tetragonal Nb1 Pt2 Zr5 (space group P$\bar{4}$m2) was studied in r2SCAN-L, where its formation energy equals -0.5 eV per atom.